* YAG (Y3Al5O12) in Ia-3d, Mo replacing Y (MoY): DD-RSH-CAM transition level above valence band (+3/+2) 1.27 eV, transition level below conduction band (+3/+2) 6.87 eV, transition level above valence band (+2/+1) 2.75 eV, transition level below conduction band (+2/+1) 5.40 eV, transition level above valence band (+1/0) 5.05 eV, transition level below conduction band (+1/0) 3.09 eV
* Y2ZnO4 in C2/m, Y-on-Zn antisite defect (YZn): r2SCAN with HSE06 band edges zero phonon line (hole capture at charge -1) 3.28 eV, relaxation energy (hole capture at charge -1) 1.30 eV, mean phonon energy (hole capture at charge -1) 40 meV, classical barrier to nonradiative capture (hole capture at charge -1) 0.76 eV, emission peak if radiative (hole capture at charge -1) 1.98 eV, emission width at 300 K (hole capture at charge -1) 0.67 eV
* ZnSn2O5 in Cmcm, F replacing O (FO), site 8f at 0 0.05 0.11: hybrid DFT (HSE06) transition level above valence band (+1/0) 2.72 eV, transition level below conduction band (+1/0) 0.02 eV
* Mg2CdS3 in Fdd2, N replacing S (NS), site 16b at 0.0 0.25 0.37: r2SCAN with HSE06 band edges emission width at 300 K (electron capture at charge 0) 0.49 eV
* YSc3O6 in P21/m, H at an interstitial site (H_{i}): DD-RSH-CAM transition level above valence band (+1/-1) 4.40 eV, transition level below conduction band (+1/-1) 1.02 eV
* delafossite CuGaO2 in R-3m, neutral Cu vacancy, Cu-rich: DFT (r2SCAN) formation energy 1.0 eV
* LaV0.25Sc0.75O3 in Pnma, random-alloy phase: r2SCAN+U volume 13 Å³/atom
* CuAl0.107B0.893Se2 in I-42d, random-alloy phase: hybrid DFT (HSE06) gaps to the conduction edge at other points (near k = (0.23, 0, 1)) 2.64 eV
* Fe0.25Zn0.75Ta2O6 in P42/mnm, random-alloy phase: r2SCAN+U formation energy -2.9 eV/atom
* stannite Cu2ZnSnSe4, Zn-on-Cu antisite defect (ZnCu): r2SCAN with HSE06 band edges transition level above valence band (+1/0) 0.60 eV, transition level below conduction band (+1/0) 0.01 eV
* BiMgO3 in P21/c, (001) surface, ending in MgO over MgO, from the bulk band edges: hybrid DFT (HSE06) ionization energy 6.6 eV
* WNiP2(0001) in P63/mmc, top layer Ni, then P: DFT (r2SCAN) work function 4.7 eV